First-principles data

HfNb2N3 (No. 139), uniaxially strained by +1% along [001]
functional: PET-MAD-S 1.6 (machine-learned potential)
atomic volume: 11.3 A^3/atom